Calculated properties

| Formula | System | Functional | Remark | ¹⁷O quadrupole coupling constant (C_Q) [MHz] |
|---|---|---|---|---|
| Ga-Zn-O in the amorphous phase (Ga:Zn at. ratio 5:1) | O atom (bonded to 2 Ga and 1 Zn; 2.50 Å from the defect) at an O vacancy holding one H (charge -1; as H on metal; the missing O was bonded to 2 Ga and 1 Zn; nearest metals Ga at 1.2 Å, Ga at 1.8 Å, Zn at 2.5 Å, Ga at 3.3 Å and Ga at 3.3 Å) | LAK on r2SCAN geometries | such values missed their lab check; a learned potential made the glass; metals trap two of the electrons, and in HSE06 such forms are almost never as stable as charge +1; the sign means little, as η is near 1 | -4.67 |